Simulation summary

compound; symmetry; theory; remark; formation energy [eV atom⁻¹]
GaAl5P5As; P3m1; MS2; doubtful: it includes the strain energy of another functional's geometry; -0.68
Rb2LaSbTe3S; Pm; HSE; -; -1.19